PBEsol run on monoclinic Bi3 Mo1 P1 Re1 (Cm) finished: enthalpy of formation = 0.3 eV atom⁻¹